First-principles data

* PdPt3S8 (palladium platinum sulfide) (space group C2/m): PBEsol (remark: doubtful: the cell and its end members may not have kept one structure) ΔE_mix vs. Pnnm PtS2 and Pnnm PdS2 37.1 meV atom⁻¹
* Pd3PtS8 (space group C2/m): r2SCAN (remark: doubtful: the cell and its end members may not have kept one structure) ΔE_mix vs. Pnnm PtS2 and Pnnm PdS2 11.64 meV atom⁻¹